## Ir self-diffusion along the Σ5 (001) twist grain boundary in fcc Ir
RPBE results
remark: the same calculation in r2SCAN missed its lab check; may depend on the cell's width
migration barrier of the Ir self-interstitial (along [310]): 0.78 eV
migration barrier of the Ir self-interstitial (along [-130]): 0.78 eV